DFT results

formula; space group; system; method; remark; result
trigonal ScAl₅N₆; P3m1, No. 156; -; DFT (PBEsol); -; "stiffness matrix element C33 310.1 GPa; stiffness matrix element C44 66.29 GPa; Hill-averaged Poisson ratio 0.298; longitudinal wave velocity of the polycrystalline aggregate 9.583 km/s; isotropic aggregate VS 5.136 km/s; Debye temperature from elastic wave velocities 766.9 K"
tetragonal Ti₅TaAu₂; P4̄m2, No. 115; -; r2SCAN meta-GGA; -; "phonon-limited in-plane resistivity ρab at room temperature 28.97 μΩ-cm; c-axis ρe-ph at room temperature 47.26 μΩ-cm; λe-ph 0.290; mean free path of electrons at room temperature 5.274 nm"
niobium gallium carbide MAX phase; -; +0.75% biaxial strain in the (0001) plane; r2SCAN meta-GGA; without LO-TO splitting; highest-frequency Γ mode without LO–TO splitting 624 cm-1
AlAsSiS; P3m1; -; r2SCAN+D3(BJ); -; hole conductivity effective mass (directional harmonic mean) 0.497 m_e